According to PBE+D3(BJ), MoSTe (space group R3m) has a C33 of 68.31 GPa, a C44 of 24.06 GPa and a νH of 0.222. According to GGA-PBEsol, Al4SbAs3 (space group P3m1) has a C33 of 136.5 GPa, a C44 of 27.70 GPa, a max. Γ phonon freq. (computed cell) of 373.6 cm-1, a νH of 0.277, a Vickers hardness (empirical model) of 5.226 GPa and a speed of sound (longitudinal, polycrystalline) of 5.391 km/s.